Simulation summary

Calculations on La2CuGaAl6 (space group P4mm) with r2SCAN yield an imaginary dielectric function ε_2 (interband only) at 3 eV of 21 and an imaginary dielectric function ε_2 (interband only) at 5 eV of 8.0. With r2SCAN, we obtain for Cu5AgAu6 (space group Immm) an imaginary dielectric function ε_2 (interband only) at 0.5 eV of 22, an imaginary dielectric function ε_2 (interband only) at 0.75 eV of 13, an imaginary dielectric function ε_2 (interband only) at 1 eV of 7.4, an imaginary dielectric function ε_2 (interband only) at 1.25 eV of 3.6, an imaginary dielectric function ε_2 (interband only) at 1.5 eV of 2.1 and an imaginary dielectric function ε_2 (interband only) at 2 eV of 6.2.